Computed values

ScAg3As2O8 in C2/m by PBEsol → heat of formation -1.33 eV per atom
tetragonal Zr4CaSr3O12 in No. 111 by PBEsol → heat of formation -3.37 eV per atom
tetragonal RhCaN in No. 123 by PET-MAD-S 1.6 (machine-learned potential) → heat of formation -0.76 eV per atom
tetragonal tantalum diarsenide (TaAs2) in No. 139 by r2SCAN → heat of formation -0.23 eV per atom